* ordered SrAuAs0.75P0.25 (No. 44), -0.5% isotropic strain within the (001) plane: PBE0 calculated band gap 1.28 eV